Computed values

| formula | system | theory | remark | result |
|---|---|---|---|---|
| van der Waals stack of 8 WSe2 monolayers in AbA BcB CaC AbA BcB CaC AbA BcB registry | sites lettered from the bottom, anions in capitals | rev-vdW-DF2 | not checked against measurements | a (fixed at the monolayer value) 3.299 angstrom; binding energy per pair of adjacent layers 22.52 meV/Å²; Δφ (electrostatic potential in vacuum, above minus below) -374.2 mV; vertical 2D polarization (up is positive) -3.313 pC/m |
| 4-layer stack of BN in Ab Ba Ac Ca stacking | sites lettered from the bottom, anions in capitals | optB86b-vdW | not checked against measurements | a (fixed at the monolayer value) 2.510 angstrom; binding energy per pair of adjacent layers 25.22 meV/Å²; Δφ (electrostatic potential in vacuum, above minus below) 147.6 mV; vertical 2D polarization (up is positive) 1.307 pC/m |
| stack of two identically oriented MoSe2 monolayers gliding from the AbA BcB to the AbA CaC arrangement | at -2% biaxial strain, sites lettered from the bottom, anions in capitals | LDA | not checked against measurements | cell parameter a (kept at the isolated-layer value, including the applied strain) 3.179 angstrom; change in the potential step ΔV = V(vacuum above) − V(vacuum below) 117.9 mV; 2D switchable OOP polarization (half the absolute change in dipole moment per area) 0.522 pC/m; energy barrier to lateral sliding of the layers 18.10 meV per unit cell; interlayer sliding barrier per unit area 2.067 meV/Å²; maximum interfacial shear stress between the sliding layers 576 MPa |
| a bilayer of α-In2Se3 (fourfold side down) sliding from AbBcA BaAcB to AbBcA CbBaC stacking | sites lettered from the bottom, anions in capitals | r²SCAN+rVV10 | a layer's own planes slip at some shifts, so it may keep its form only by symmetry | a (fixed at the monolayer value) 4.028 angstrom |
| antiparallel PtSe2 bilayer undergoing an interlayer translation from the AbC AcB to the AbC BaC registry | at -2% biaxial strain, sites lettered from the bottom, anions in capitals | LDA | not checked against measurements | cell parameter a (kept at the isolated-layer value, including the applied strain) 3.605 angstrom; change in the potential step ΔV = V(vacuum above) − V(vacuum below) -217.6 mV; 2D switchable OOP polarization (half the absolute change in dipole moment per area) 0.963 pC/m; energy barrier to lateral sliding of the layers 33.43 meV per unit cell; interlayer sliding barrier per unit area 2.970 meV/Å²; maximum interfacial shear stress between the sliding layers 734 MPa |
| a stack of WS2, MoS2 and WS2 (bottom to top) in AbA BcB CbC stacking | sites lettered from the bottom, anions in capitals, strained to a common lattice | optB86b-vdW | not checked against measurements | lattice constant a 3.166 angstrom; binding energy per pair of adjacent layers 25.27 meV/Å²; Δφ (electrostatic potential in vacuum, above minus below) -59.7 mV; vertical 2D polarization (up is positive) -0.529 pC/m |
| 3L MoS2 (AbA/BcB/AbA) | sites lettered from the bottom, anions in capitals | LDA | not checked against measurements | a (fixed at the monolayer value) 3.120 angstrom; Δφ (electrostatic potential in vacuum, above minus below) 0.0 mV; vertical 2D polarization (up is positive) 0.000 pC/m |
| AbA-CaC-AbA polytype of 3-layer WS2 | sites lettered from the bottom, anions in capitals | r²SCAN+rVV10 | - | a (fixed at the monolayer value) 3.173 angstrom; Δφ (electrostatic potential in vacuum, above minus below) 0.0 mV; vertical 2D polarization (up is positive) 0.000 pC/m |